crystal & space group & case & theory & remark & result \\
\hline
monoclinic Ni₂GaS₃ (010) & Cc & 5.4 Å thick layer & PBEsol+DMFT & - & largest lasting moment of a d shell in the paramagnet 0.405 μB; largest instantaneous moment of a d shell 1.122 μB; mass enhancement of the quasiparticles 1.814 \\
tetragonal SrCo₂Sb₂ (101) & I4/mmm & 12.0 Å thick layer & BEEF-vdW & - & density of states within about 0.2 eV of the Fermi level 0.935 states/eV per atom; spin polarisation near the Fermi level -31.20 %; largest spin moment on one atom 1.209 μB \\
cubic Ti₇Al & Fm-3m & gallium substituting for aluminum, 1/4 substitution & optPBE-vdW & doubtful: it includes the strain energy of another functional's geometry & substitution energy -0.11 eV \\
monoclinic MnRuBiP₃ & Pm & - & r2SCAN meta-GGA & - & energy of formation -0.13 eV per atom \\
Ti3Mo2Zn & P4/mmm & (101) surface, 9.0 Å film & DFT (PBEsol) & doubtful: the average over energy may be far from the value at the Fermi level itself, and can even change the other way & density of states within about 0.2 eV of the Fermi level 1.132 states/eV per atom \\
monoclinic PtAgO₂ & P2/m & cadmium substituting for silver (site 2 of 2), 1/6 substitution & HSE06 hybrid DFT & - & substitution energy 0.01 eV \\
Ti & C2/m & Hf substituting for Ti (site 1 of 2), 1 in 36 & HSE06 hybrid DFT & - & density of states within about 0.4 eV of the Fermi level 0.763 states/eV per atom \\
rhombohedral Sr₃MoO₆ & R-3 & lanthanum substituting for strontium, 1/12 substitution & HSE06 hybrid DFT & - & lattice constant a 9.813 Å; lattice constant c 11.43 Å; mean distance from the doped site to its 6 nearest neighbours 2.428 Å; change in volume per atom 0.310 % \\
rhombohedral MgLaPd₂ & R-3m & - & r2SCAN meta-GGA & - & energy of formation -0.76 eV per atom \\
orthorhombic Ba₂Cu₃O₄Br₂ & Fmmm & - & HSE06 hybrid DFT & - & largest spin moment on one atom 0.762 μB \\
monoclinic MoRuGe₂ & P2₁ & - & optB88-vdW & - & density of states within about 0.4 eV of the Fermi level 0.714 states/eV per atom; energy of mixing from RuGe and MoGe in the P213 structure 16.72 meV/atom \\
La2SbTe3 & P4/nmm & - & r2SCAN-L & - & density of states within about 0.4 eV of the Fermi level 0.187 states/eV per atom \\
rhombohedral TiMo₄ & R-3m & - & rev-vdW-DF2 & doubtful: it includes the strain energy of another functional's geometry & energy of formation -0.14 eV per atom \\
Cs2KRhF6 & Fm-3m & (110) surface, 12.7 Å film & HSE06 hybrid DFT & - & ionization potential 5.97 eV \\
monoclinic Hg₃S₂Se (010) & Cc & 19.0 Å thick layer & r2SCAN meta-GGA & - & computed band gap 0.34 eV \\
monoclinic CsUO₃Br & P2₁/m & - & r2SCAN meta-GGA & - & volume 24.4 Å³ per atom \\
orthorhombic Ga₃AlBAs₅ (100) & Imm2 & 7.7 Å thick layer & sX-LDA & - & computed smallest direct gap 1.115 eV \\
ThCdNAs & R-3m & neutral As vacancy, 32-atom cell, from the pure elements & r2SCAN+rVV10 & doubtful & defect formation energy 2.09 eV \\
tetragonal SrCa₂Pd₂ & P4/mbm & neutral palladium vacancy, 30-atom host supercell & r2SCAN meta-GGA & - & density of states within about 0.4 eV of the Fermi level 0.460 states/eV per atom \\
tetragonal YSc₂GaN & P4/mmm & neutral interstitial boron atom, 30-atom host supercell & r2SCAN meta-GGA & - & largest shift of a host atom 0.920 Å \\
hcp Au & P6₃/mmc & substitutional copper, 1/36 substitution & WC & doubtful: it includes the strain energy of another functional's geometry & substitution energy 0.07 eV \\
LaIr2PdAl4 & R-3m & (10-10) surface, 4.9 Å film & r2SCAN meta-GGA & - & mean distance to the nearest neighbour 2.508 Å; distance between the film's outermost nuclei 5.027 Å; shortest distance between two atoms 2.390 Å \\
trigonal Ti₉In₃O₂ & P-3m1 & niobium substituting for titanium (13-fold site), 1/18 substitution & HSE06 hybrid DFT & - & substitution energy 0.01 eV \\
hexagonal Ta₄InC₂P & P-6m2 & hafnium substituting for tantalum (site 1 of 2), 1/16 substitution & DFT-LDA & - & density of states within about 0.4 eV of the Fermi level 0.370 states/eV per atom \\
orthorhombic MnPt₆Zn₅ & Cmmm & - & HSE06 hybrid DFT & not the ground state & computed band gap 0.00 eV \\
orthorhombic Sr₂ZnO₃ & Pnma & sulfur substituting for oxygen (site 1 of 3), 1/24 substitution & BLYP+D3(BJ) & - & computed widest gap near the Fermi level 2.818 eV; computed gap between filled and empty levels 2.818 eV \\
NbMoN & P4/nmm & (100) surface, 7.7 Å film & DFT (PBEsol) & - & surface energy 3.33 J/m² \\
rhombohedral ordered In₀.₅Ga₀.₅F₃ & R-3 & - & DFT (PBEsol) & - & shear modulus (Hill average) 30.24 GPa; Young's modulus (Hill average) 65.25 GPa; elastic constant C11 56.95 GPa; elastic constant C12 -13.99 GPa; elastic constant C13 24.89 GPa \\
hexagonal BaPd₆Ge₄ & P-6m2 & - & r2SCAN meta-GGA & - & density of states within about 0.4 eV of the Fermi level 0.413 states/eV per atom \\
Al2Te3 & R-3 & - & r2SCAN meta-GGA & - & elastic constant C44 16.81 GPa; Poisson's ratio (Hill average) 0.260; longitudinal speed of sound in a polycrystal 3.779 km/s; transverse speed of sound in a polycrystal 2.153 km/s; elastic Debye temperature 236.0 K \\
tetragonal Hf₃FeRh₂ (110) & P4/mmm & 8.8 Å thick layer & HSE06 hybrid DFT & - & spin polarisation near the Fermi level 8.46 % \\
TaWMoP3 & R3 & Ti substituting for Ta, 1 in 4 & DFT-LDA & - & density of states within about 0.4 eV of the Fermi level 0.457 states/eV per atom \\